LDA predicts that Na₂GeBr₂Cl₂ (Cmmm, orthorhombic) (remark: doubtful: the cell and its end members may not have kept one structure) has an excess enthalpy over a mechanical mixture of Cmmm Na₂GeBr₄ and Cmmm Na₂GeCl₄ of -12.53 meV per atom.